Computed values

| Formula | Space group | Case | Method | Remark | Result |
|---|---|---|---|---|---|
| IrRhZn4Si2 | P-6m2 | - | PET-MAD-S 1.6 (machine-learned potential) | - | Voigt–Reuss–Hill shear modulus 49.70 GPa; VRH-averaged elastic modulus E 133.6 GPa; elastic stiffness c11 238.2 GPa; elastic stiffness c12 163.7 GPa; elastic stiffness c13 73.37 GPa; elastic stiffness c33 212.1 GPa |
| BaPdP | P-6m2 | (11-20) face, 10.4 Å thick film | HSE06 | - | theoretical band gap 0.00 eV |
| Nb5Si3 | Fmmm | vanadium at the Si position (10-fold site), 1 out of 12 | PBEsol | - | electronic density of states near the Fermi level (within about 0.4 eV) 0.493 states/eV per atom |
| HfMoO4 | I41/amd | (110) surface, 7.0 Å film | HISS | - | magnetic moment 0.33 Bohr magnetons per atom |
| YbNi4P2 | P42/mnm | neutral antisite Ni on the P sublattice (Ni_P), supercell size: 28 atoms, reference: pure elements | HSE06 | doubtful: it includes the strain energy of another functional's geometry | defect formation enthalpy ΔHf 3.18 eV |
| SrCu3Ge2 | C2/m | (100) face, 21.3 Å thick film | r2SCAN+D3(BJ)+SOC | - | WF 3.85 eV |
| CsFe2S3 | C2/m | neutral vacancy on the Cs sublattice (V_Cs), 24-site supercell | TASK | - | theoretical width of the largest electronic gap close to EF 1.122 eV; theoretical energy gap between occupied and unoccupied states 0.000 eV |
| LaSbP2 | Cm | Ba substituting for La, 1 in 9 | r2SCAN+rVV10 | - | theoretical energy gap between occupied and unoccupied states 0.000 eV |
| LaRu2SiAs | I4mm | neutral Ru vacancy, 25-atom cell, from the pure elements | r2SCAN+SOC | doubtful: it includes the strain energy of another functional's geometry | defect formation enthalpy ΔHf 1.76 eV |
| LaPt3Sb | I4mm | (100) face, 10.4 Å thick film | HSE06 | - | WF 3.82 eV |
| paratellurite (TeO2) | - | Mn at the Te position (Mn_Te), 1 out of 16 | r2SCAN+rVV10 | doubtful: it includes the strain energy of another functional's geometry | substitution energy E_sub -1.13 eV |
| lacunar spinel Mo4AlS8 | F-43m | - | AM05 | - | electronic density of states near the Fermi level (within about 0.4 eV) 0.524 states/eV per atom; max. atomic spin moment ms 0.001 Bohr magnetons |
| ZrSnSe3Te | Cc | - | LDA | doubtful: it includes the strain energy of another functional's geometry | mixing energy relative to Zr2Se3Te and Sn2Se3Te in the Cc structure 43.37 meV atom⁻¹ |
| AgCuIn2S4 | I-42m | (100) face, 11.3 Å thick film | PBEsol | - | ionisation energy 5.87 eV |
| VIrCuGa | F-43m | (110) face, 6.3 Å thick film | r2SCAN | doubtful: the cells may be in different spin or electronic states, so their differences needn't come from the stated change | surface energy 1.89 J/m2 |
| AuCuNi3Sn2 | Cm | (010) face, 5.9 Å thick film | HSE06 | - | theoretical band gap 0.00 eV |
| Zr2MoAu | P4/mmm | neutral vacancy on the Mo sublattice (V_Mo), supercell size: 32 atoms, reference: pure elements | HSE06 | doubtful: it includes the strain energy of another functional's geometry | defect formation enthalpy ΔHf 1.58 eV |
| Sr2MoO5 | C2/m | Rb at the Sr position (Rb_Sr) (6-fold site), 1 out of 8 | r2SCAN+rVV10 | - | total magnetic moment per cell 1 Bohr magnetons; max. atomic spin moment ms 0.481 Bohr magnetons |
| MnP-type PtGe | Pnma | (110) surface, 4.7 Å film | r2SCAN | - | WF 4.81 eV |
| Hf4Zr3C7 | Cm | - | r2SCAN | - | a-axis lattice constant 5.722 Å; b lattice parameter 3.303 Å; length of lattice vector c 18.97 Å |
| In4GeS3 | I4/mmm | neutral vacancy on the In sublattice (V_In) (next to 2 Ge and 4 S), supercell size: 32 atoms, reference: pure elements | HSE06 | doubtful: it includes the strain energy of another functional's geometry | defect formation enthalpy ΔHf 0.72 eV |
| β-RbSiH3 | - | (010) face, 13.4 Å thick film | HSE06 | - | electron affinity (EA) 1.28 eV |
| ordered Hf0.5Zr0.5AuGe2 | P4mm | - | r2SCAN | - | a-axis lattice constant 3.904 Å; length of lattice vector c 9.436 Å |
| Ta2Pd4Au3 | C2/m | (001) face, 16.3 Å thick film | PBEsol | - | theoretical band gap 0.00 eV |
| ordered Ti2Sn0.5Si0.5N | P-6m2 | neutral antisite Sn on the Ti sublattice (Sn_Ti) (site 2 of 2), 32-site supercell | r2SCAN | - | mean radial displacement of the defect's first coordination shell (positive outward) 0.124 Å; maximum host-atom displacement 0.150 Å |
| La2ScRh4P3 | P-4m2 | neutral vacancy on the La sublattice (V_La), 30-site supercell | r2SCAN+D3(BJ) | - | electronic density of states near the Fermi level (within about 0.4 eV) 0.504 states/eV per atom |
| Mo4S5Te3 | Pm | neutral Te-on-S antisite (site 5 of 5), 24-atom cell, from the pure elements | SevenNet-0+D3(BJ) (machine-learned potential) | - | defect formation enthalpy ΔHf 1.06 eV |
| Cr2GaC MAX phase | P63/mmc | Fe substituting for Ga, 1 in 8 | MVS | - | electronic density of states near the Fermi level (within about 0.4 eV) 0.726 states/eV per atom; spin polarisation of the electronic states near the Fermi level 25.09 %; total magnetic moment per cell 14.93 Bohr magnetons; max. atomic spin moment ms 3.102 Bohr magnetons |
| Sn4PtS8Se2 | Cm | isolated sheet, 2 ML | r2SCAN+D3(BJ) | - | cleavage energy Ecl 0.31 J/m2 |
| CdSn3Se4 | R-3m | neutral antisite Sn on the Se sublattice (Sn_Se) (next to 6 Sn), supercell size: 32 atoms, reference: pure elements | PBEsol | doubtful | defect formation enthalpy ΔHf 1.65 eV |
| LaCo4B | P6/mmm | - | SOGGA | - | electronic density of states near the Fermi level (within about 0.4 eV) 1.167 states/eV per atom; spin polarisation of the electronic states near the Fermi level -57.54 %; max. atomic spin moment ms 1.646 Bohr magnetons |
| Mg2Pb3S3Se2 | R3m | (11-20) surface, 4.0 Å film | r2SCAN | - | ionisation energy 5.49 eV |